{"compound": "amorphous 4:1:1 indium-gallium-zinc oxide", "system": "O atom (neighbours Ga at 1.90 Å (which has 5 O), In at 2.12 Å (5 O), In at 2.17 Å (5 O), In at 2.35 Å (5 O); 3.16 Å from the defect) at an O vacancy (charge +2; the missing O was bonded to 2 In and 2 Zn; nearest metals In at 2.0 Å, Zn at 2.4 Å, In at 2.7 Å, Zn at 2.8 Å and In at 3.4 Å), smeared by 1 eV, energy axis anchored to the peak position measured for ZnO", "method": "r2SCAN with half a core hole", "remark": "such values missed their lab check; a learned potential made the glass; includes a lasting rearrangement of the glass", "onset energy of the oxygen K-edge NEXAFS spectrum at the 0.25 Mb level [eV]": 531.59, "center of gravity of the O K-edge absorption from 528 to 548 eV [eV]": 538.70, "position of the 1st of 3 absorption peaks at the O K edge [eV]": 534.5, "O K-edge absorption peak energy (2nd of 3 peaks) [eV]": 537.9, "E_peak (O K-edge absorption, peak 3 of 3) [eV]": 540.8}